First-principles data

Within PBEsol on rescaled r²SCAN geometries (VASP), interstitial hydrogen at a coherent (111) twin boundary in cubic InP (space group #216) (rotation-related twin domains, q = +1, E − E_bulk, with E_bulk at its most stable bulk site on the polar boundary's lower-energy side) (remark: not checked against measurements; a relaxation didn't converge; uncertain by about 0.005 eV from the potential step across the fault) is found to have a relative energy of the site coordinated by 1 P, 0.2 Å from the fault centre towards the cation-terminated face of -0.017 eV and a relative energy of the site coordinated by 1 P, 3.6 Å from the fault centre towards the cation-terminated face of -0.033 eV.